Computed values

Within rev-vdW-DF2//r2SCAN+rVV10, the etch step (*N)2(*NH)SiF + HF(g) → (*N)(*NH)SiF2 + *NH (HF breaking the Si-N back bond (to *N)) on Si<sub>3</sub>N<sub>4</sub> (amorphous, surface F: 4.3 nm⁻², surface NH: 4.3 nm⁻²) (at the silicon atom that originally has one 1.59 Å Si-F bond and 1.69, 1.80 and 1.84 Å Si-N bonds, losing the 1.80 Å bond, 1.16 nm² per cell) (remark: r2SCAN+rVV10 missed its lab check on barriers; a ligand bridges two atoms, which the equation doesn't show; its edge-sharing tetrahedra may be unusually reactive; one patch of a glass that a learned potential made; one site of one small amorphous model; the surface is metastable, as it has a lower form) is found to have an E<sub>a</sub>,rev of 0.78 eV. Within r2SCAN+rVV10, the reaction PH3(g) + Cl* → PH2* + HCl(g) (exchange with a surface group; the two bonds swap partners) at a surface Si atom that is rebonded to a step on Cl-covered Si(001)-2×1 with rebonded SB steps (4.73 nm² cell) (remark: not checked against measurements; a higher saddle may lie on the way; the saddle covers only a later part of the step; the saddle covers only part of the step) is found to have an E<sub>b</sub>,rev referenced to the adsorbed products of 0.10 eV. Within RPBE//r2SCAN+rVV10, the reaction O-H* + AlMe3 → O-AlMe2* + CH4 (first ligand exchange) on hydroxylated hexagonal La2O3(0001), with 10.0 OH per nm² (1.20 nm² cell) (remark: r2SCAN+rVV10 missed its lab check on barriers; other bonds change too) is found to have an E<sub>b</sub>,rev referenced to the adsorbed products of 2.00 eV. Within r2SCAN+rVV10, the etch step *ZnF + *O + HF(g) + H2O(g) → *ZnF-F + *O-H + H2O(g), where F is shared with Zn and Zn (HF splitting its H-F bond over ZnF and O, with H2O as the proton's relay) on fluorinated wurtzite ZnO(0001) at a bridging F density of 5.6 per square nanometre (initial O–Zn bond lengths of 1.94, 2.01, 2.04 and 2.05 Å for one O at the site, 1.08 nm² cell) (remark: not checked against measurements; a barrierless path may exist; a higher saddle may lie on the way; the barrier may be largely the molecule's release from another site; the polar slab has an unscreened field; the saddle covers only a later part of the step; the saddle covers only part of the step) is found to have a reverse activation barrier with respect to the adsorbed final state of 0.72 eV. The reaction NH2N(CH3)2(g) → NH2* + N(CH3)2* (dissociative adsorption; NH2 goes to the N rest atom and N(CH3)2 to the Al adatom) at an adatom and the nearest rest atom (bare Al and bare N) on clean AlN(000-1)-(2×2) surface with Al adatoms (lateral cell area of 1.00 nm²) was studied in RPBE//r2SCAN+rVV10 (remark: r2SCAN+rVV10 missed its lab check on barriers; a state may be no true minimum), where its E<sub>a</sub>,rev equals 1.62 eV. Within r2SCAN+rVV10, the reaction BCl3 → BCl2* + Cl* (dissociative adsorption) on bare α-Al2O3(0001) (1.37 nm² cell) (remark: this method missed its lab check on barriers; the product has a lower form) is found to have an E<sub>a</sub>,rev of 0.15 eV.